r2SCAN+U gives FeCrO(PO4) in C2/c a maximum atomic magnetic moment μ_max of 3.50 μB, a magnetization of 0.00 T and a FM stabilisation energy against the most favourable competing order of -15 meV per magnetic atom.
r2SCAN+rVV10 gives monoclinic LiOH·H2O in Pm a ΔH_f of -1.37 eV atom⁻¹. Experiment gives LiOH(H2O) (C2/m) a formation enthalpy of -188.77 kcal/mol, or -1.3643 eV/atom (single crystal, 298 K).
DFT-r2SCAN gives hexagonal Sc7As3 in P63mc (remark: the magnetic order is undecided) a net spin moment of 0.11 μB/atom.
DFT-r2SCAN gives rhombohedral Gd8O5N4H2 in R3m a V/N of 14.7 Å³/atom.
DFT-PBE predicts that cubic LuNi4Sn in F-43m has a theoretical density of 10.19 g/cm3, a ΔE vs. competing phases of 3 meV atom⁻¹, an E_coh per atom of 4.79 eV atom⁻¹ and a DOS at E_F of 0.79 per eV per atom.
DFT-r2SCAN predicts that tetragonal ThRu2Ge2 in I4/mmm has a bulk elastic modulus of 164 GPa.
DFT-r2SCAN predicts that Ta2Co in I4/mcm has a modulus of rigidity of 82 GPa and an E-modulus of 221 GPa.
r2SCAN+rVV10 gives tetragonal NaLiMn2N2 in P4mm a theoretical density of 4.00 g/cm3, a ΔE vs. competing phases of 183 meV atom⁻¹ and an E_coh per atom of 3.58 eV atom⁻¹.